DFT results

La-doped zinc-blende AlN (25% of cations replaced), 0 GPa, Al36La12N48 quasirandom supercell, single configuration by r2SCAN (remark: not checked against measurements) => energy relative to the wurtzite phase -100.9 meV per formula unit
crystalline germanium (Fd-3m) with 8.1×10²⁰ cm⁻³ of arsenic impurities occupying 1.85% of the lattice sites, periodic charge-neutral doping, pristine r2SCAN lattice constants, SOC not included, using the L-valley conduction band edge by r2SCAN (remark: the same calculation in HSE06 missed its lab check; the band edge that is followed isn't the host's outermost in this method) => calculated change in the band gap on doping (between the host-like band edges) -0.055 eV
Hf(NH)Cl3 adsorbed on Hf/N-terminated HfN(100) by optB88-vdW//rev-vdW-DF2 (remark: the same calculation in rev-vdW-DF2 missed its lab check) => formation energy (against Hf(s), HCl(g), NH3(g) and H2(g)) -9.54 eV
V_O in amorphous In-Ga-Zn-O (In:Ga:Zn = 2:3:1 at. ratio), independent structural model 4 with 174 atoms by DD-PBE0 (remark: a learned potential made the glass; not checked against measurements; corrected for the glass's own relaxation) => transition level below conduction band (+2/0, between each charge's most stable site) 0.34 eV
transition structure for formation of RhClF5 and AlCl2F via gas-phase ligand exchange of RhF6 with AlCl3, quartet path, step 1 of 2 by ωB97X-D3(BJ) => net spin population on the first reactant's atoms 1.01
Al(N(CH3)2)2Cl* → Al(N(CH3)2)2* + Cl* on the Al-terminated Al3Ti(110) surface by RPBE//rev-vdW-DF2 => activation barrier from the adsorbed reactant 0.37 eV, energy of the transition state relative to the gas-phase reactant -0.94 eV
one boron atom introduced into the amorphous Ta2N structure, in one cell, at the most stable site, with nearby atoms Ta 2.30, Ta 2.33, Ta 2.36, Ta 2.43, Ta 2.44, Ta 2.47, Ta 2.49 Å away by r2SCAN (remark: a learned potential made the glass) => vibrational frequency of B in the fixed host (lowest of three modes) 436 cm⁻¹, vibrational frequency of B in the fixed host (middle of three modes) 507 cm⁻¹, vibrational frequency of B in the fixed host (highest of three modes) 615 cm⁻¹
gas-phase dissociative ionization e⁻ + Mo(NtBu)2H → Mo(NtBu)2 + H⁺ + 2 e⁻ by PBE0-D3(BJ)//ωB97X-D3(BJ) (remark: not checked against measurements; a ground state's spin is unsure) => thermochemical threshold energy at 0 K 16.65 eV
gaseous B(SiH3)Cl2, name: dichloro(silyl)borane by ωB97M-V//ωB97X-D3(BJ) => root-mean-square radius of the orbital emptied by vertical ionization 2.0 Å
4H-CSi, W interstitial defect, 4H phase, neutral defect, orientational average by PBEsol (partly with r2SCAN force constants) + T-matrix and Boltzmann transport (remark: the same calculation in r2SCAN missed its lab check; from a small supercell, whose images affect the defect strongly; the force constants are rough) => threshold defect concentration (lowering the lattice thermal conductivity at 300 K by 10%) 7e+17 cm⁻³, threshold defect concentration (lowering the lattice thermal conductivity at 300 K by 50%) 1.5e+19 cm⁻³
clean Si(100)-p(2×2) surface with buckled dimers, etch step ClF3(g) → ClF (near the surface, with no covalent bond to it) + 2 F (each on 1 Si) (ClF3 breaking its Cl-F bond), lateral cell size: 1.18 nm² by HSE06-D3(BJ)//r2SCAN+rVV10 (remark: its k-points omit Γ, so the gap may be too wide) => calculated gap of the thin slab with its surface states (before the step) 0.80 eV, highest occupied level of the slab (before the step, relative to vacuum) -5.51 eV, lowest unoccupied level of the slab (before the step, relative to vacuum) -4.71 eV, calculated gap of the thin slab with its surface states (with the products adsorbed) 0.94 eV
the reaction Rh(CH2CHCH2)(CO)* → Rh(CH2CHCH2)* + CO* on Rh(211) by RPBE//rev-vdW-DF2 (remark: the saddle is mainly another motion than the bond's breaking) => activation barrier from the adsorbed reactant 0.48 eV
α-cristobalite SiO2(101) surface with 4.9 single silanol groups/nm², reaction O-SiH(NMe2)2* + NH2 → O-Si(NMe2)2* + NH3 (hydrogen abstraction by a radical; following O-H* + SiH(NMe2)3 → O-SiH(NMe2)2* + HNMe2; the grafted Si is bonded to one O of the surface), computational cell spanning 1.63 nm^2 by transition-state theory on HSE06-D3(BJ)//r2SCAN+rVV10 with a ωB97M-V cluster correction (remark: not checked against measurements; depends by tenths of an eV on whether the radical is hydrogen-bonded; depends on whether the radical takes a hydrogen bond) => log10 of the rate constant of crossing the barrier in s⁻¹ (from the adsorbed state, 300 °C) 10.8, log10 of the rate constant of crossing the barrier in s⁻¹ (from the adsorbed state, 400 °C) 11.0
electron-induced dipolar dissociation of gaseous PbOCl2 into Cl⁻ and rearranged PbOCl⁺ by B2GP-PLYP-D3(BJ)//ωB97X-D3(BJ) (remark: not checked against measurements) => thermochemical threshold energy at 0 K 6.48 eV
In-Ga-Zn oxide (amorphous, 1:1:4 metal atomic ratio), O atom (bonded to 2 In and 1 Zn; 1.81 Å from the defect) at interstitial H (charge +1; as a hydroxyl; nearest metals In at 2.5 Å, Zn at 2.5 Å, Zn at 2.5 Å, Zn at 2.7 Å and In at 2.8 Å) by LAK on r2SCAN geometries (remark: such values missed their lab check; a learned potential made the glass; includes a lasting rearrangement of the glass) => quadrupole coupling C_Q of ¹⁷O 3.09 MHz
clean monoclinic ZrO2(-111) slab, surface Zr atom (bonded to 6 O, and to N of the adsorbate; 1.1 Å below the adsorbate-free surface's top heavy atom) beside intact adsorbed aniline, adsorbate coverage of 0.75 per nm² by r2SCAN+rVV10 => shortest bond length Zr-O 2.08 Å, longest bond length Zr-O 2.31 Å, bond length Zr-N (to the adsorbate) 2.48 Å
gaseous MoF⁻, anion of: molybdenum monofluoride by ωB97M-V//ωB97X-D3(BJ) (remark: a ground state's spin is unsure) => ground-state spin multiplicity 5
reaction Ta((CH3)3CN)(N(CH3)2)* → Ta(N(CH3)2)* + (CH3)3CN* on N-terminated ε-TaN(10-11) by optB88-vdW//rev-vdW-DF2 (remark: this method puts whole depositions too far uphill) => reaction energy (each species adsorbed separately) 0.30 eV
isolated neutral Cu–Ir diatomic system, spin-polarized (unrestricted), lowest state found by scalar-relativistic r2SCAN => net number of unpaired spins (1.4 Å apart) 0.00, net number of unpaired spins (1.5 Å apart) 0.00, net number of unpaired spins (1.6 Å apart) 2, net number of unpaired spins (1.8 Å apart) 2, net number of unpaired spins (2 Å apart) 2, net number of unpaired spins (2.2 Å apart) 2
In-Ga-Zn oxide (amorphous, 1:3:2 metal atomic ratio), Ga atom (bonded to 5 O; 3.39 Å from the defect) (the higher in coupling of 2 such) at interstitial H (charge +1; as a hydroxyl; nearest metals Ga at 2.5 Å, Zn at 2.7 Å, In at 2.8 Å, Ga at 3.4 Å and Ga at 3.4 Å) by r2SCAN (remark: such values missed their lab check; a learned potential made the glass) => quadrupole coupling C_Q of ⁷¹Ga 15.8 MHz, field-gradient asymmetry η 0.83
bare Mo(110), Hf atom (in C11H13Hf; bonded to H and 11 C, and to 3 Mo of the surface) of reacted HfCp2Me2 (split into C11H13Hf (on Mo) and CH3 (on Mo)), coverage 0.89 per nm² by r2SCAN ΔSCF on r2SCAN+rVV10 geometries (remark: not checked against measurements; other products may be lower; less sure for a transition metal in a compound) => core-level Hf 4f7/2 binding-energy shift (relative to Hf bonded to 12 C in gaseous HfCp2Me2, after adding the adsorbate-free surface's work function) -0.87 eV, initial-state part of the Hf 4f7/2 shift (relative to Hf bonded to 12 C in gaseous HfCp2Me2, after adding the adsorbate-free surface's work function) 1.64 eV, final-state (screening) part of the Hf 4f7/2 shift (relative to Hf bonded to 12 C in gaseous HfCp2Me2, after adding the adsorbate-free surface's work function) -2.51 eV
Nb,N-codoped polar orthorhombic Hf0.5Zr0.5O2 (Pca2₁) with Nb on 6.25% of cation sites and N on 3.12% of anion sites, cell relaxed to zero stress, single Hf15Zr15Nb2O62N2 SQS, all units switched together through Pbcm, oxygen penetrating the cation planes by r2SCAN+rVV10 => volume per cation site (at the transition state) 32.68 Å³, calculated band gap (at the transition state) 3.62 eV
interstitial H in amorphous In-Zn oxide (In:Zn = 1:5), 150-atom sample no. 5, Fermi level at the conduction band minimum, against ½H2 by HSE06 (relaxed in HSE06) (remark: a learned potential made the glass; not checked against measurements) => formation energy at the most stable site (charge +1) -0.98 eV, formation energy at the most stable site (charge -1, counting only the hydride at -1) 0.76 eV
clean GaAs(001)-c(4×4)α, reaction AsH3(g) → AsH2* + H* (dissociative adsorption; AsH2 goes to the Ga atom and H to the As atom) at the two atoms of one dimer (bare Ga and bare As), the dimer is the middle one of its block, 1.28 nm² cell by RPBE//r2SCAN+rVV10 (remark: not checked against measurements) => adsorption energy before reaction (negative if bound) -0.12 eV, reaction energy (from the separated reactants to the product) -0.16 eV